Simulation summary

| Formula | Case | Method | Remark | Result |
|---|---|---|---|---|
| B-doped wurtzite GaN with B on 4.17% of cation sites | (0001) film, +3% epitaxial strain, one Ga46B2N48 SQS supercell, single-domain state | LDA | the same calculation in r2SCAN+rVV10 missed its lab check | piezoelectric constant d33,f of a clamped film (along its normal) 3.20 pm/V |
| bare Co(0001) surface | reaction MoO2Cl2 → MoO2Cl* + Cl* at a full inhibitor layer of (dimethylamino)trimethylsilane (bound by SiMe3(NMe2) → SiC5H14N* + ½ H2; 2.0 per nm²), A = 1.47 nm², P = 10 Pa | transition-state theory on rev-vdW-DF2//r2SCAN+rVV10 | not checked against measurements; from a constrained structure, not a true saddle; the product can fall back, so it assumes a further step that takes 1 s; with estimated vibrations | log10 of the net rate per site in s⁻¹, ignoring competing reactions (250 °C) 3.0; log10 of the net rate per site in s⁻¹, ignoring competing reactions (400 °C) 2.4; log10 of the net rate per site in s⁻¹, ignoring competing reactions (550 °C) 1.9 |
| (0001) LaF3 | reaction La* + 3 F* + pyridine(g) → La vacancy + LaF3(py)(g) (py = pyridine) at a top La atom (originally bonded to 9 F), 1.33 nm² supercell | ωB97M-V//r2SCAN+rVV10 | not checked against measurements | overall reaction energy per atom removed 5.40 eV |
| Ru(OH)* → Ru* + OH* on the Al-terminated (100) surface of RuAl | - | r2SCAN+rVV10//rev-vdW-DF2 | this method puts whole depositions too far uphill | reaction energy (each species adsorbed separately) -0.44 eV |
| MeSO3H adsorbed on amorphous SiO2 with 4.1 OH per nm² | coverage 0.69 per nm², intact | rev-vdW-DF2//r2SCAN+rVV10 | the same calculation in r2SCAN+rVV10 missed its lab check; distant slab atoms move, so it may depend on the cell's size; one small patch, and a learned potential made the glass; the surface is metastable, as it has a lower form | adsorption energy (negative if bound) -1.06 eV |
| the gas-phase reaction ZnH2 → Zn + H2 | - | ωB97M(2)//PBE0-D3(BJ) | not checked against measurements | activation enthalpy at 298 K (one step) 338.8 kJ/mol |
| hydrogenated amorphous silicon carbonitride (SiCN:H) with 39% H (modelled as Si36N22C28H54) | reaction Si-N + H2O → Si-OH + H-N of one molecule with one Si-N bond, at one 1.75 Å bond picked for a low transition state, with the attacked Si bonded to 1 H and 3 N, and the leaving N to 3 Si at angles of 113° and 122° to the bond | r2SCAN+rVV10 | this method missed its lab check on reaction energies; the glass is a bond-switching model | free energy of reaction (each gas at 1 bar, 25 °C) 0.34 eV; free energy of reaction (each gas at 1 bar, 400 °C) 0.95 eV; free energy of reaction (each gas at 1 bar, 900 °C) 1.71 eV |
| amorphous Al2O3 with 7.2 OH per nm² | reaction [C2H5O]* + MoO2Cl2 → Cl* + [C2H5O]MoO2Cl at a full inhibitor layer of ethanol (bound by EtOH + OH* → C2H5O* + H2O; 5.4 per nm²), 1.11 nm² cell | r2SCAN+rVV10 | an unconfirmed saddle; one patch of a glass that a learned potential made; the slab has a lower form | Bader charge of the reacting Al atom at the transition state 2.58 e; Bader charge of the reacting O atom at the transition state -1.10 e; Bader charge of the reacting Mo atom at the transition state 2.58 e; Bader charge of the reacting Cl atom at the transition state -0.69 e |
| excess Ru atom in non-crystalline Si3N4 | charge: +1, configurational average over supercells | r2SCAN | a learned potential made the glass; the guest binds to a flaw of the glass in some cells | Bader charge of Ru (at the start of migration) 0.38 e; net spin moment (at the start of migration) 1 μB; distance from Ru to its nearest atom (at the start of migration) 2.04 Å; strain energy of the glass (at the start of migration) 2.30 eV |
| single F-for-O substitution in an amorphous oxide with cation composition In:Ga:Zn = 3:1:1 | mean across sites | HSE06 | a learned potential made the glass; not checked against measurements; the sites that gave a value needn't be typical | reaction energy of filling the O vacancy (negative if favourable) (from ½F2, charge 0 when empty and +1 when filled, Fermi level at the conduction band minimum) -4.67 eV; reaction energy of filling the O vacancy (negative if favourable) (from ½F2, charge +2 when empty and +1 when filled, Fermi level at the conduction band minimum) -4.15 eV |
| gaseous Cu(PH3) | name: (phosphine)copper | binary-encounter-Bethe (BEB) theory on Hartree-Fock orbitals with an ωB97M-V threshold | not checked against measurements; Hartree-Fock's electronic state may differ from DFT's | peak total electron-impact ionization cross section 7.92 Å²; electron energy at the peak of the ionization cross section 68 eV |
| decomposition of surface-bound CHCHCHCHC to surface-bound CCHCHCHC and hydrogen adatom on Ir(111) | - | optB88-vdW//rev-vdW-DF2 | not checked against measurements | reaction energy (each species adsorbed separately) -0.20 eV |
| low-density non-crystalline InGaZnO4 (mass density 4.75 g/cm³) | O atom (bonded to 2 Ga and 1 Zn at 1.83 to 1.90 Å), non-defective cell, melt-quench realization 3 | LAK on r2SCAN geometries | such values missed their lab check; a learned potential made the glass | quadrupole coupling C_Q of ¹⁷O 4.10 MHz |
| monoclinic HfO2 | O-site F complexed with an interstitial N atom, charge +1, spin 1/2, on the O site with 3 Hf at a mean 2.08 Å, about C1 symmetry, nucleus: Hf with 7 O at 2.04 to 2.31 Å and 1 N at 2.78 Å, 2.78 Å from the atom with the most spin | HSE06 | this charge is never the stable one | net spin on the atom (in its Voronoi cell) 0.002 electrons; net d spin on the atom (in its PAW sphere) 0.001 electrons |
| Nb2O5 in non-crystalline form | one Ne atom, at the TS, bottleneck of one cell, ring = 7 Nb + 7 O, d(bottleneck center–nearest atom) = 1.89 Å in the unperturbed host, guest–host d_min = 2.26 Å for Ne···O | r2SCAN+rVV10 | a learned potential made the glass | Bader charge of Ne -0.04 e; largest displacement of an atom of the glass 0.46 Å; strain energy of the glass 0.50 eV |
| wurtzite GaN with Sr on 4.17% of the cation sites and Ti on 4.17% of the cation sites | stress-free, one quasi-random Ga44Sr2Ti2N48 cell, single domain | HSE06 | the same calculation in r2SCAN+rVV10 missed its lab check | piezoelectric constant d33 3.2 pm/V; piezoelectric constant d31 -1.5 pm/V; piezoelectric constant d15 -3.2 pm/V; piezoelectric constant d33,f of a clamped film (along c) 2.31 pm/V |
| cubic rocksalt (B1) AlN with 33.3% erbium substitution on the cation sublattice | fully relaxed, single Al32Er16N48 SQS | r2SCAN+rVV10 | this method missed its lab check | energy relative to the wurtzite phase 290.7 meV per formula unit |
| elementary step CH2C(CH)N* + * → CH2CN* + CH* on Si-terminated TaSi2(10-12) | - | rev-vdW-DF2 | not checked against measurements | reaction energy (each species adsorbed separately) 0.25 eV |
| hydroxylated (0001) surface of wurtzite-type ZnO, bearing 5.6 bridging OH groups per square nanometre | reaction O-ZnEt* + O3 → O-Zn(OOOEt)* (oxidant's insertion; following O-H* + ZnEt2 → O-ZnEt* + C2H6; the grafted Zn is bonded to one O and one OH of the surface), 1.08 nm² supercell | transition-state theory on RPBE//r2SCAN+rVV10 | not checked against measurements; an electron probably moves on adsorption; its electronic state is in doubt; one determinant describes ozone poorly; the polar slab has an unscreened field; the surface has already gained unpaired spins | log10 of the rate constant of crossing the barrier in s⁻¹ (from the adsorbed state, 100 °C) 11.0; log10 of the rate constant of crossing the barrier in s⁻¹ (from the adsorbed state, 200 °C) 11.5; log10 of the rate constant of crossing the barrier in s⁻¹ (from the adsorbed state, 300 °C) 11.9; log10 of the rate constant of crossing the barrier in s⁻¹ (from the adsorbed state, 400 °C) 12.2 |
| In-Zn-O in the amorphous phase (In:Zn at. ratio 1:1) | O atom (bonded to 1 In and 3 Zn; 3.60 Å from the defect) at interstitial H (charge -1; as a hydroxyl; nearest metals Zn at 2.2 Å, Zn at 2.4 Å, In at 2.6 Å, In at 2.6 Å and In at 2.7 Å) | LAK on r2SCAN geometries | such values missed their lab check; a learned potential made the glass; metals trap two of the electrons, and in HSE06 such forms are almost never as stable as charge +1; includes a lasting rearrangement of the glass; the sign means little, as η is near 1 | quadrupole coupling C_Q of ¹⁷O 2.14 MHz |
| isolated neutral He–Cs diatomic system | ΔE = E_pair − ΣE_atom, lowest electronic state identified | scalar-relativistic ωB97M-V | not checked against measurements | interaction energy (0.1 Å apart) 7345.3 eV; interaction energy (0.125 Å apart) 5093.2 eV; interaction energy (0.15 Å apart) 3736.3 eV; interaction energy (0.2 Å apart) 2231.2 eV; interaction energy (0.25 Å apart) 1428.6 eV; interaction energy (0.3 Å apart) 955.7 eV |
| CH4 on Ge(100)-(2×1) where every dimer carries one OH on one atom and one H on the other, the OH always on the same side of the row | molecular adsorption, coverage 0.78 nm⁻² | r2SCAN+rVV10 | - | net Bader charge on the adsorbate 0.00 e; vacuum level shift on adsorption -0.07 eV |
| gaseous GeCl2(OH2)⁺ | doublet, cation of: aquadichlorogermanium | ωB97X-D3(BJ) | - | zero-point energy 0.730 eV; highest harmonic wavenumber 3832 cm-1 |
| isolated neutral Co–Te diatomic system | ΔE = E_pair − ΣE_atom, lowest electronic state identified | scalar-relativistic PBE0 | not checked against measurements | interaction energy (1.3 Å apart) 40.01 eV; interaction energy (1.4 Å apart) 25.22 eV; interaction energy (1.5 Å apart) 15.02 eV; interaction energy (1.6 Å apart) 8.377 eV; interaction energy (1.8 Å apart) 1.251 eV; interaction energy (2 Å apart) -1.577 eV |